formula & space group & method & remark & heat of formation [eV atom⁻¹] \\
\hline
VAu$_2$CS & P-6m2, no. 187 & SevenNet-0 (machine-learned potential) & doubtful: it relaxed to a cell whose proportions differ from the given one's by over 8% & 0.63 \\